Relaxed structures from a DFT study of these cases:
- an N vacancy with added H near the interface of Si3N4 on the polar faces of Al0.25Ga0.75N
- an N vacancy near the interface of Si3N4 on the polar faces of Al0.25Ga0.75N

They can include metastable forms and reference structures, such as a clean host or a free molecule. Learned potentials proposed many of the starting structures, and made any amorphous part.

A periodic cell (Al20Ga55H22N145Si50, charge +4), relaxed in r2SCAN:
292
Lattice="11.4786 0 0 -0.4415 11.4701 0 -0.3003 -0.2072 23.7841" pbc="T T T"
H 7.313 10.307 0.029
N 10.197 1.194 0.482
N 0.039 6.63 0.559
N 9.171 4.405 0.689
N 6.996 1.981 0.778
N 3.839 2.717 0.842
N 6.09 5.029 0.77
N 10.57 9.679 0.833
N 4.31 11.089 0.785
N 1.644 0.417 0.95
N 0.746 3.519 0.859
N 8.311 7.371 0.935
N 5.252 8.046 0.92
N 2.134 8.898 0.852
N 3.104 5.806 0.952
N 7.479 10.42 1.018
Ga 8.741 2.497 1.255
Al 9.259 10.964 1.329
Ga 6.549 0.28 1.428
Al 0.41 1.673 1.366
Ga 5.698 3.187 1.406
Ga 10.948 4.87 1.418
Ga 1.799 7.051 1.384
Ga 10.143 7.862 1.351
Al 0.849 10.188 1.421
Ga 3.364 0.897 1.451
Ga 2.584 4.1 1.466
Ga 7.837 5.575 1.456
Al 4.767 6.274 1.457
Ga 3.911 9.333 1.501
Ga 6.993 8.631 1.557
N 9.244 10.938 3.248
N 0.37 1.754 3.281
N 8.803 2.516 3.26
N 10.976 4.848 3.329
N 10.116 7.845 3.313
N 0.874 10.079 3.337
N 6.544 0.21 3.377
N 3.506 0.958 3.394
N 5.679 3.323 3.363
N 2.59 4.057 3.413
N 7.84 5.55 3.381
N 4.839 6.33 3.381
N 1.748 7.114 3.386
N 3.913 9.325 3.429
N 6.965 8.614 3.469
Ga 1.699 0.448 3.913
Ga 10.111 1.245 3.941
Ga 7.012 2.016 3.93
Al 3.058 5.83 3.92
Ga 10.563 9.652 3.934
Ga 3.921 2.757 3.984
Ga 0.82 3.517 3.962
Ga 9.214 4.286 3.953
Al 6.102 5.058 3.975
Ga -0.017 6.612 3.995
Ga 8.347 7.343 3.982
Al 5.23 8.08 4.014
Al 2.154 8.86 3.994
Ga 7.47 10.438 3.965
Ga 4.362 11.146 4.031
N 1.717 0.465 5.897
N 10.118 1.233 5.903
N 7.013 1.964 5.911
N 3.924 2.756 5.936
N 0.8 3.544 5.927
N 9.275 4.301 5.915
N 6.133 5.045 5.87
N 3.024 5.846 5.856
N 8.361 7.362 5.94
N 5.212 8.132 5.904
N 2.188 8.858 5.907
N 10.558 9.653 5.907
N 7.444 10.461 5.929
N -0.008 6.563 5.967
N 4.394 11.135 5.995
Al 6.572 0.222 6.52
Ga 3.479 0.971 6.542
Ga 0.408 1.738 6.541
Ga 8.784 2.502 6.506
Ga 5.697 3.261 6.525
Ga 2.596 4.052 6.502
Al 11.008 4.798 6.506
Ga 7.898 5.553 6.487
Ga 4.8 6.32 6.502
Al 1.753 7.1 6.475
Ga 10.139 7.875 6.523
Ga 6.995 8.653 6.483
Al 3.917 9.374 6.512
Ga 0.862 10.154 6.525
Ga 9.228 10.927 6.523
N 6.572 0.227 8.441
N 11.03 4.786 8.422
N 1.769 7.101 8.384
N 3.949 9.339 8.42
N 3.454 1.011 8.523
N 0.446 1.696 8.531
N 8.791 2.51 8.469
N 5.67 3.289 8.505
N 2.647 4.008 8.481
N 7.865 5.551 8.452
N 4.865 6.316 8.481
N 10.141 7.91 8.534
N 6.97 8.637 8.451
N 0.882 10.202 8.533
N 9.233 10.929 8.501
Ga 9.244 4.307 9.01
Al 6.139 5.033 9.037
Ga 0.023 6.578 8.967
Ga 8.312 7.362 8.955
Al 5.246 8.092 8.998
Ga 4.343 11.153 9.025
Al 1.758 0.47 9.147
Ga 10.12 1.248 9.1
Ga 7.017 2.006 9.088
Al 3.938 2.761 9.075
Ga 0.884 3.503 9.093
Ga 3.066 5.808 9.057
Ga 2.186 8.865 9.085
Ga 10.593 9.735 9.106
Ga 7.451 10.419 9.066
N 8.366 7.394 10.928
N 5.241 8.091 10.902
N 3.951 2.772 10.997
N 9.271 4.325 10.968
N 6.186 5.021 10.963
N 3.005 5.836 11.023
N 0.037 6.639 10.961
N 4.3 11.074 10.985
N 1.736 0.467 11.103
N 10.108 1.294 11.061
N 7.09 1.992 11.088
N 0.861 3.485 11.112
N 2.208 8.816 11.087
N 7.459 10.41 11.051
Ga 10.149 7.912 11.216
N 10.578 9.747 11.296
Ga 11.051 4.856 11.492
Ga 7.935 5.61 11.502
Ga 4.818 6.282 11.527
Ga 6.993 8.612 11.522
Al 3.968 9.301 11.524
Ga 6.501 0.179 11.579
Al 0.388 1.707 11.643
Al 8.839 2.586 11.584
Ga 5.718 3.241 11.622
Al 1.737 7.076 11.635
Ga 3.534 0.985 11.655
Ga 2.638 4.045 11.72
Ga 0.978 10.146 11.832
Ga 9.136 11.05 11.759
H 0.27 1.5 13.225
H 3.939 1.196 13.315
N 6.075 -0.052 13.404
N 9.036 2.988 13.4
N 8.399 5.866 13.427
N 6.898 8.25 13.434
N 11.055 5.135 13.511
N 4.976 6.128 13.461
N 4.103 8.803 13.525
N 2.903 4.257 13.628
N 1.591 7.153 13.556
N 5.553 3.186 13.701
N 9.012 0.023 13.804
H 0.087 4.266 13.763
H 4.403 9.758 13.826
N 1.559 9.866 13.788
H 6.514 3.404 13.983
Si 9.351 4.571 13.962
Si 5.394 7.649 14.046
Si 4.515 4.649 14.175
Si 8.05 7.291 14.153
Si 2.476 8.487 14.185
Si 5.479 1.315 14.353
H 0.425 2.476 14.357
H 9.302 11.001 14.359
Si 0.559 6.268 14.526
Si 6.938 11.24 14.475
Si 8.814 1.746 14.565
N 0.549 3.237 15.048
N 7.203 1.435 15.065
Si 2.169 3.741 15.057
Si 0.883 10.566 15.129
N 1.502 0.751 15.407
N 9.279 4.34 15.619
N 10.668 10.572 15.559
N 3.37 2.671 15.669
N 8.521 7.909 15.658
N 4.629 0.423 15.758
N 10.045 1.779 15.81
N 5.7 7.682 15.756
N 6.595 10.214 15.776
N 4.625 4.833 15.911
N -0.321 6.751 15.919
N 2.839 8.016 15.905
N 1.798 5.31 16.038
Si 10.618 3.37 16.081
H 2.228 7.224 16.063
Si -0.139 0.747 16.165
Si 3.004 1.121 16.164
H 9.139 5.106 16.266
Si 7.04 8.658 16.307
Si 4.476 3.336 16.824
Si 9.846 7.574 16.768
Si 4.39 7.924 16.787
N 1.306 9.943 16.768
Si 5.279 10.905 16.775
H 6.373 2.118 16.927
Si 3.37 5.385 16.985
Si 0.417 5.647 17.148
Si -0.349 10.162 17.195
N 4.234 9.57 17.346
N 11.082 4.123 17.524
N 5.625 2.374 17.578
Si 2.541 9.272 17.64
H 6.833 6.03 17.654
N 2.549 1.33 17.793
N 10.309 8.88 17.814
N -0.142 0.276 17.885
N 9.414 6.4 17.919
N 3.93 6.699 17.91
N 6.823 0.135 18.034
N 3.311 4.004 17.953
N 7.09 8.774 17.999
H 1.937 0.626 18.181
N 0.614 6.712 18.487
H 8.704 2.095 18.575
Si 7.925 5.968 18.643
Si 2.609 2.71 18.801
Si 7.351 10.374 18.753
Si 5.854 1.288 19.022
N 9.625 2.162 19
Si 10.035 3.834 18.982
N 8.346 4.406 19.193
Si 10.354 0.654 19.323
Si 10.551 6.49 19.27
N 2.091 8.852 19.265
N 8.964 10.648 19.363
Si 10.088 9.278 19.535
Si 6.492 8.115 19.581
Si 4.245 6.255 19.686
N 4.931 -0.084 19.789
N 3.827 2.298 19.912
N 1.271 3.008 19.851
Si 1.595 7.252 19.874
N 5.389 4.889 19.954
N 10.915 4.954 19.952
N 7.49 6.845 20.079
N 4.868 7.909 20.073
N 6.383 2.47 20.227
N 2.558 5.846 20.16
N 9.875 7.748 20.179
N 6.612 9.746 20.17
Si 7.102 4.027 20.305
N 2.118 0.32 20.381
Si 1.11 4.63 20.517
N -0.056 9.876 20.49
Si 1.689 10.075 20.523
Si 3.753 0.748 20.649
Si 4.875 3.373 20.61
Si 4.758 9.74 20.676
N 10.971 0.91 21.023
Si 1.101 1.581 20.954
H -0.429 10.69 21.004
Si 8.673 7.35 21.346
N 0.684 7.359 21.438
H 0.143 8.224 21.4
N 3.12 9.873 21.564
Si 7.24 10.091 21.782
N 8.349 0.274 22.021
N 7.332 4.322 22.028
N 0.757 4.823 22.21
N 9.534 6.018 22.224
N 8.178 8.733 22.162
N 4.071 0.954 22.316
N 4.486 3.656 22.254
N 5.512 10.148 22.256
H 7.547 0.814 22.372
Si 9.786 1.244 22.412
N 1.658 2.296 22.415
N 10.097 3.025 22.381
H 5.458 6.133 22.373
Si -0.18 6.233 22.546
Si 8.944 4.391 22.705
Si 5.75 4.751 22.81
Si 4.044 10.842 22.831
Si 3.417 2.416 22.914
Si 0.354 3.341 22.929
H 1.912 8.671 23.615
H 10.227 9.451 23.592
H 7.951 7.318 23.709
H 4.985 7.897 23.683

A periodic cell (Al20Ga55H22N145Si50, charge +3, net moment 1 μB), relaxed in r2SCAN:
292
Lattice="11.4786 0 0 -0.4415 11.4701 0 -0.3003 -0.2072 23.7841" pbc="T T T"
H 7.287 10.313 0.03
N 10.207 1.191 0.48
N 0.051 6.624 0.547
N 9.183 4.401 0.688
N 7.002 1.974 0.786
N 3.846 2.709 0.846
N 6.099 5.02 0.773
N 10.575 9.674 0.83
N 4.319 11.074 0.795
N 0.758 3.515 0.851
N 8.316 7.365 0.929
N 5.256 8.037 0.922
N 2.139 8.892 0.852
N 1.649 0.411 0.951
N 3.111 5.799 0.952
N 7.481 10.415 1.015
Ga 8.749 2.492 1.253
Ga 10.15 7.854 1.342
Al 9.262 10.96 1.322
Ga 6.554 0.273 1.437
Al 0.417 1.67 1.364
Ga 5.702 3.181 1.408
Ga 10.96 4.865 1.412
Ga 1.804 7.044 1.382
Al 0.853 10.182 1.421
Ga 3.37 0.888 1.451
Ga 2.591 4.093 1.466
Ga 7.845 5.567 1.454
Al 4.773 6.265 1.458
Ga 3.914 9.322 1.509
Ga 6.999 8.626 1.553
N 9.242 10.933 3.243
N 0.37 1.75 3.28
N 8.804 2.511 3.261
N 10.977 4.842 3.324
N 10.116 7.838 3.305
N 0.873 10.073 3.335
N 6.543 0.203 3.384
N 3.504 0.951 3.396
N 5.677 3.317 3.366
N 2.589 4.052 3.414
N 7.839 5.543 3.379
N 4.838 6.324 3.382
N 1.748 7.108 3.383
N 3.911 9.316 3.435
N 6.963 8.609 3.464
Ga 1.697 0.442 3.919
Ga 10.11 1.238 3.943
Ga 7.012 2.011 3.933
Al 3.055 5.825 3.924
Ga 10.561 9.646 3.931
Ga 3.917 2.751 3.987
Ga 0.818 3.513 3.965
Ga 9.214 4.282 3.954
Al 6.101 5.053 3.977
Ga -0.019 6.605 3.994
Ga 8.346 7.338 3.979
Al 5.23 8.074 4.018
Al 2.15 8.853 3.999
Ga 7.47 10.43 3.97
Ga 4.358 11.14 4.036
N 1.708 0.458 5.901
N 10.112 1.225 5.904
N 7.005 1.957 5.911
N 3.913 2.75 5.936
N 0.79 3.541 5.929
N 9.267 4.297 5.915
N 6.124 5.04 5.87
N 3.013 5.842 5.859
N 8.352 7.357 5.93
N 5.208 8.128 5.906
N 2.177 8.851 5.912
N 10.551 9.649 5.897
N 7.439 10.453 5.933
N -0.016 6.556 5.96
N 4.385 11.129 5.996
Al 6.564 0.214 6.524
Ga 0.4 1.735 6.55
Ga 8.776 2.495 6.508
Ga 5.686 3.255 6.527
Ga 2.586 4.048 6.51
Al 10.999 4.796 6.516
Ga 7.889 5.553 6.492
Ga 4.79 6.316 6.506
Al 1.738 7.093 6.485
Ga 10.129 7.871 6.522
Ga 6.992 8.644 6.494
Al 3.909 9.367 6.517
Ga 0.847 10.147 6.538
Ga 9.225 10.917 6.534
Ga 3.469 0.965 6.551
N 6.557 0.218 8.439
N 11.012 4.787 8.43
N 1.744 7.095 8.393
N 3.938 9.332 8.42
N 3.438 1.006 8.528
N 0.434 1.698 8.536
N 8.776 2.499 8.464
N 5.651 3.283 8.5
N 2.631 4.005 8.485
N 7.847 5.555 8.451
N 4.845 6.313 8.479
N 10.123 7.908 8.501
N 6.964 8.627 8.46
N 0.859 10.195 8.541
N 9.229 10.916 8.508
Ga 9.219 4.302 9.009
Al 6.119 5.03 9.036
Ga -0.016 6.592 8.991
Ga 8.323 7.361 8.984
Al 5.236 8.087 9.006
Ga 4.327 11.146 9.037
Ga 10.108 1.239 9.105
Ga 6.998 1.999 9.084
Al 3.918 2.758 9.089
Ga 0.869 3.508 9.111
Ga 3.047 5.806 9.067
Ga 2.171 8.863 9.088
Ga 10.573 9.7 9.149
Ga 7.442 10.414 9.07
Al 1.739 0.464 9.158
N 6.147 5.009 10.949
N 8.361 7.387 10.948
N 5.226 8.086 10.907
N 3.921 2.773 11.006
N 9.222 4.314 10.955
N 2.987 5.839 11.031
N -0.001 6.637 10.966
N 7.448 10.412 11.047
N 4.28 11.065 10.991
N 1.713 0.466 11.107
N 10.092 1.293 11.063
N 7.06 1.983 11.073
N 0.844 3.493 11.131
N 2.192 8.815 11.083
N 10.563 9.737 11.301
Ga 10.998 4.84 11.486
Ga 7.884 5.603 11.513
Ga 4.8 6.276 11.543
Ga 10.122 7.892 11.456
Ga 6.981 8.614 11.528
Al 3.951 9.291 11.54
Ga 6.481 0.173 11.577
Al 8.804 2.574 11.571
Ga 5.691 3.232 11.624
Al 1.709 7.073 11.616
Ga 3.512 0.982 11.684
Al 0.37 1.712 11.658
Ga 2.624 4.056 11.771
Ga 0.966 10.146 11.836
Ga 9.126 11.046 11.766
H 0.253 1.525 13.241
H 3.875 1.174 13.303
N 6.082 -0.033 13.406
N 8.97 2.963 13.385
N 10.845 5.208 13.442
N 6.928 8.292 13.435
N 8.183 5.806 13.457
N 5.006 6.126 13.461
N 1.468 7.166 13.535
N 4.08 8.76 13.532
N 5.571 3.164 13.711
N 2.948 4.305 13.659
N 9.018 0.009 13.805
N 1.568 9.869 13.797
H 0.017 4.498 13.885
Si 9.208 4.556 13.94
H 4.338 9.713 13.862
H 6.541 3.381 13.96
Si 5.437 7.641 14.044
Si 8.191 7.363 14.059
Si 4.559 4.656 14.211
Si -0.028 6.705 14.176
Si 2.434 8.45 14.202
H 0.458 2.641 14.289
Si 5.527 1.325 14.383
H 9.313 10.989 14.36
Si 6.945 11.215 14.474
Si 8.824 1.731 14.564
N 0.549 3.406 14.98
N 7.227 1.406 15.095
Si 2.185 3.887 15.113
Si 0.896 10.603 15.121
N 1.508 0.796 15.396
N 10.676 10.609 15.54
N 9.236 4.341 15.601
N 3.363 2.724 15.697
N 8.517 7.911 15.656
N 4.636 0.447 15.753
N 10.09 1.825 15.767
N 5.702 7.669 15.752
N 6.587 10.196 15.774
N 4.712 4.82 15.949
N -0.348 6.791 15.866
N 2.811 7.963 15.928
Si 10.624 3.434 16.035
H 2.295 7.073 15.988
Si -0.122 0.781 16.152
Si 3.013 1.167 16.151
H 9.078 5.114 16.236
N 1.961 5.282 16.251
Si 7.041 8.633 16.296
N 1.303 9.966 16.748
Si 4.549 3.312 16.829
Si 9.83 7.586 16.763
Si 4.398 7.905 16.78
Si 5.274 10.892 16.767
H 6.437 2.049 16.928
Si 3.469 5.34 17.089
Si 0.496 5.69 17.072
Si -0.353 10.18 17.171
N 4.213 9.559 17.308
N 11.088 4.176 17.477
N 5.697 2.34 17.572
Si 2.522 9.231 17.586
H 6.828 6.024 17.669
N 2.589 1.324 17.796
N 10.306 8.901 17.8
N -0.135 0.294 17.868
N 9.408 6.414 17.915
N 4.022 6.695 17.947
N 6.828 0.106 18.033
N 3.491 3.959 18.048
N 7.09 8.762 17.997
H 1.987 0.612 18.183
N 0.613 6.743 18.445
H 8.715 2.123 18.588
Si 7.932 5.972 18.643
Si 7.367 10.36 18.747
Si 2.682 2.692 18.814
Si 10.062 3.859 18.935
Si 5.881 1.272 19.028
N 9.654 2.184 18.974
N 8.367 4.415 19.195
Si 10.568 6.496 19.235
N 2.108 8.847 19.24
Si 10.368 0.668 19.302
N 8.979 10.659 19.355
Si 10.103 9.284 19.521
Si 6.51 8.113 19.584
Si 4.28 6.261 19.707
N 4.964 -0.105 19.809
N 1.321 3.009 19.84
Si 1.603 7.251 19.835
N 3.867 2.256 19.948
N 10.946 4.962 19.925
N 5.423 4.888 20.001
N 2.57 5.847 20.131
N 7.506 6.845 20.087
N 4.893 7.914 20.11
N 6.418 2.465 20.23
N 9.896 7.75 20.165
N 6.644 9.739 20.177
Si 7.125 4.03 20.308
N 2.141 0.309 20.384
Si 1.135 4.63 20.494
N -0.038 9.877 20.474
Si 1.708 10.063 20.503
Si 4.907 3.354 20.62
Si 3.78 0.712 20.672
Si 4.784 9.725 20.684
Si 1.128 1.581 20.938
N 10.99 0.919 21.007
H -0.403 10.696 20.984
Si 8.699 7.35 21.336
N 0.703 7.355 21.418
H 0.159 8.217 21.382
N 3.138 9.866 21.562
Si 7.268 10.083 21.785
N 8.371 0.27 22.018
N 7.352 4.317 22.036
N 0.779 4.817 22.193
N 9.556 6.013 22.214
N 8.212 8.731 22.167
N 4.086 0.933 22.34
N 4.508 3.639 22.265
N 5.536 10.135 22.269
H 7.567 0.812 22.36
Si 9.806 1.244 22.401
N 1.675 2.287 22.41
N 10.115 3.024 22.381
H 5.469 6.128 22.389
Si -0.159 6.228 22.525
Si 8.963 4.39 22.702
Si 5.766 4.743 22.81
Si 4.062 10.822 22.84
Si 3.432 2.403 22.916
Si 0.375 3.338 22.917
H 1.918 8.668 23.615
H 10.229 9.446 23.589
H 7.956 7.313 23.702
H 4.985 7.889 23.685

A periodic cell (Al20Ga55H22N145Si50, charge +4), relaxed in r2SCAN:
292
Lattice="11.4786 0 0 -0.4415 11.4701 0 -0.3003 -0.2072 23.7841" pbc="T T T"
H 7.292 10.312 0.033
N 10.202 1.191 0.482
N 0.045 6.626 0.556
N 9.178 4.401 0.691
N 6.998 1.977 0.783
N 3.843 2.712 0.847
N 6.095 5.023 0.773
N 10.573 9.675 0.833
N 4.316 11.08 0.795
N 0.752 3.516 0.858
N 8.314 7.367 0.933
N 5.255 8.04 0.922
N 2.136 8.894 0.854
N 1.647 0.413 0.953
N 3.108 5.802 0.954
N 7.479 10.417 1.019
Ga 8.745 2.494 1.254
Ga 10.147 7.857 1.348
Al 9.261 10.96 1.325
Ga 6.552 0.277 1.435
Al 0.414 1.671 1.366
Ga 5.7 3.183 1.408
Ga 10.955 4.867 1.417
Ga 1.802 7.047 1.384
Al 0.851 10.184 1.421
Ga 3.368 0.891 1.452
Ga 2.588 4.095 1.466
Ga 7.841 5.571 1.455
Al 4.77 6.269 1.457
Ga 3.913 9.326 1.506
Ga 6.996 8.627 1.556
N 9.242 10.935 3.246
N 0.37 1.752 3.281
N 8.803 2.514 3.261
N 10.977 4.846 3.329
N 10.116 7.842 3.312
N 0.872 10.076 3.338
N 6.543 0.207 3.383
N 3.505 0.954 3.396
N 5.678 3.32 3.365
N 2.59 4.054 3.414
N 7.839 5.547 3.382
N 4.838 6.328 3.382
N 1.747 7.111 3.387
N 3.912 9.321 3.433
N 6.964 8.611 3.469
Ga 1.698 0.446 3.913
Ga 10.11 1.242 3.939
Ga 7.012 2.014 3.93
Al 3.057 5.827 3.919
Ga 10.561 9.649 3.932
Ga 3.919 2.754 3.984
Ga 0.82 3.515 3.962
Ga 9.214 4.284 3.952
Al 6.101 5.056 3.974
Ga -0.018 6.609 3.994
Ga 8.347 7.341 3.981
Al 5.229 8.077 4.014
Al 2.152 8.857 3.995
Ga 7.469 10.435 3.965
Ga 4.36 11.144 4.032
N 1.713 0.464 5.897
N 10.114 1.232 5.902
N 7.008 1.963 5.912
N 3.919 2.754 5.936
N 0.796 3.543 5.927
N 9.27 4.3 5.915
N 6.127 5.043 5.87
N 3.019 5.844 5.856
N 8.356 7.361 5.94
N 5.208 8.131 5.904
N 2.183 8.856 5.908
N 10.553 9.652 5.906
N 7.439 10.46 5.929
N -0.013 6.562 5.969
N 4.388 11.134 5.996
Al 6.567 0.221 6.519
Ga 3.474 0.97 6.543
Ga 0.403 1.738 6.541
Ga 8.778 2.499 6.504
Ga 5.691 3.259 6.524
Ga 2.592 4.05 6.502
Al 11.003 4.795 6.505
Ga 7.891 5.551 6.484
Ga 4.795 6.319 6.501
Al 1.748 7.098 6.474
Ga 10.133 7.874 6.521
Ga 6.99 8.652 6.482
Al 3.913 9.373 6.511
Ga 0.857 10.154 6.522
Ga 9.223 10.927 6.521
N 6.563 0.226 8.439
N 11.021 4.783 8.422
N 7.853 5.551 8.449
N 1.762 7.101 8.385
N 3.942 9.34 8.419
N 3.446 1.012 8.525
N 0.439 1.698 8.533
N 8.782 2.507 8.466
N 5.66 3.288 8.504
N 2.639 4.008 8.481
N 4.856 6.316 8.479
N 10.131 7.911 8.536
N 6.96 8.638 8.45
N 0.874 10.205 8.531
N 9.226 10.931 8.499
Ga 9.23 4.305 9.003
Al 6.127 5.032 9.035
Ga 0.014 6.576 8.957
Ga 8.3 7.361 8.951
Al 5.237 8.092 8.998
Ga 4.335 11.155 9.026
Al 1.75 0.472 9.149
Ga 10.113 1.25 9.1
Ga 7.006 2.005 9.085
Al 3.928 2.762 9.08
Ga 0.88 3.503 9.097
Ga 3.059 5.806 9.058
Ga 2.178 8.868 9.077
Ga 10.586 9.739 9.1
Ga 7.443 10.42 9.064
N 8.352 7.394 10.926
N 5.229 8.091 10.903
N 3.936 2.776 11.003
N 9.248 4.324 10.961
N 6.167 5.019 10.958
N 2.996 5.838 11.026
N 0.023 6.636 10.951
N 7.452 10.412 11.048
N 4.289 11.075 10.986
N 1.725 0.47 11.105
N 10.099 1.297 11.062
N 7.075 1.991 11.082
N 0.854 3.49 11.121
N 2.197 8.821 11.081
Ga 10.136 7.915 11.194
N 10.569 9.747 11.294
Ga 11.028 4.848 11.471
Ga 7.911 5.611 11.493
Ga 4.808 6.282 11.534
Ga 6.982 8.616 11.52
Al 3.956 9.302 11.522
Ga 6.49 0.179 11.578
Al 8.821 2.583 11.576
Ga 5.705 3.24 11.624
Al 1.726 7.08 11.604
Ga 3.524 0.988 11.663
Al 0.378 1.712 11.651
Ga 2.632 4.052 11.749
Ga 0.968 10.15 11.829
Ga 9.128 11.051 11.759
H 0.26 1.514 13.234
H 3.922 1.193 13.313
N 6.073 -0.05 13.404
N 9.006 2.984 13.392
N 8.32 5.856 13.43
N 6.884 8.274 13.433
N 10.959 5.178 13.469
N 4.981 6.134 13.465
N 1.534 7.175 13.538
N 4.082 8.8 13.524
N 5.559 3.181 13.702
N 2.922 4.286 13.65
N 9.012 0.021 13.803
H 0.049 4.356 13.834
H 4.374 9.756 13.827
N 1.552 9.872 13.793
H 6.524 3.391 13.975
Si 9.282 4.568 13.952
Si 5.384 7.658 14.045
Si 4.535 4.654 14.197
Si 8.015 7.293 14.154
Si 2.459 8.49 14.201
H 0.448 2.556 14.323
Si 5.486 1.316 14.36
Si 0.343 6.405 14.387
H 9.305 11 14.357
Si 6.938 11.234 14.475
Si 8.816 1.741 14.562
N 0.547 3.333 15.002
N 7.209 1.427 15.071
Si 2.182 3.816 15.097
Si 0.883 10.589 15.128
N 1.497 0.778 15.408
N 9.267 4.351 15.61
N 10.668 10.588 15.553
N 3.367 2.694 15.687
N 8.518 7.906 15.652
N 4.627 0.43 15.754
N 10.066 1.804 15.788
N 5.702 7.681 15.752
N 6.592 10.211 15.777
N 4.679 4.821 15.933
N -0.324 6.758 15.901
N 2.832 7.98 15.908
H 2.289 7.119 16.001
Si 10.622 3.4 16.061
Si -0.139 0.76 16.166
Si 3.005 1.142 16.162
N 1.902 5.282 16.177
H 9.118 5.113 16.261
Si 7.037 8.657 16.31
Si 4.523 3.315 16.828
Si 9.836 7.573 16.771
Si 4.394 7.913 16.789
N 1.305 9.949 16.757
Si 5.274 10.901 16.776
H 6.415 2.071 16.932
Si 3.436 5.353 17.051
Si 0.478 5.649 17.132
Si -0.351 10.167 17.185
N 4.221 9.562 17.326
N 11.089 4.141 17.505
N 5.669 2.348 17.576
Si 2.53 9.254 17.622
H 6.834 6.021 17.661
N 2.569 1.321 17.799
N 10.307 8.883 17.804
N -0.139 0.281 17.88
N 9.413 6.398 17.915
N 3.986 6.694 17.934
N 6.823 0.116 18.039
N 3.422 3.972 18.012
N 7.091 8.766 18.002
H 1.957 0.617 18.185
N 0.617 6.723 18.471
H 8.701 2.105 18.608
Si 7.929 5.964 18.646
Si 2.657 2.693 18.814
Si 7.358 10.366 18.756
Si 5.862 1.277 19.033
N 9.641 2.167 18.989
Si 10.049 3.839 18.967
N 8.361 4.406 19.199
Si 10.362 0.656 19.319
Si 10.562 6.485 19.257
N 2.1 8.847 19.258
N 8.974 10.647 19.359
Si 10.096 9.275 19.531
Si 6.503 8.111 19.59
Si 4.268 6.254 19.705
N 4.949 -0.106 19.805
N 3.865 2.261 19.926
N 1.309 3.005 19.851
N 10.937 4.951 19.941
Si 1.602 7.248 19.863
N 5.411 4.883 19.982
N 2.568 5.843 20.148
N 7.501 6.841 20.084
N 4.883 7.907 20.098
N 6.408 2.463 20.233
N 9.887 7.742 20.171
N 6.631 9.738 20.178
Si 7.117 4.025 20.312
N 2.131 0.31 20.387
Si 1.13 4.625 20.512
N -0.047 9.872 20.482
Si 1.699 10.066 20.521
Si 4.898 3.356 20.62
Si 3.77 0.719 20.667
Si 4.773 9.726 20.687
N 10.983 0.91 21.018
Si 1.117 1.577 20.951
H -0.417 10.689 20.994
Si 8.689 7.345 21.345
N 0.695 7.354 21.431
H 0.152 8.217 21.394
N 3.13 9.865 21.569
Si 7.257 10.083 21.789
N 8.362 0.268 22.019
N 7.344 4.319 22.036
N 0.771 4.817 22.205
N 9.548 6.011 22.22
N 8.2 8.728 22.166
N 4.08 0.94 22.333
N 4.497 3.643 22.261
N 5.526 10.136 22.268
H 7.557 0.812 22.357
Si 9.797 1.241 22.41
N 1.668 2.288 22.417
N 10.107 3.022 22.382
H 5.461 6.128 22.382
Si -0.167 6.227 22.54
Si 8.955 4.388 22.707
Si 5.758 4.745 22.812
Si 4.056 10.828 22.842
Si 3.426 2.406 22.919
Si 0.366 3.337 22.926
H 1.916 8.668 23.617
H 10.228 9.446 23.592
H 7.954 7.316 23.707
H 4.985 7.893 23.685
